DFT results

rev-vdW-DF2//r²SCAN+rVV10 gives the reaction Al(NMe2)* + F* + Ga(NMe2)3(g) → Al(NMe2)2* + GaF(NMe2)2(g) at a top Al atom (originally bonded to 5 F) on α-AlF3, (11-20) surface (surface unit cell of 1.39 nm²) (remark: not checked against measurements; a state may be metastable) a ligand uptake energy (negative = exothermic) of 0.27 eV.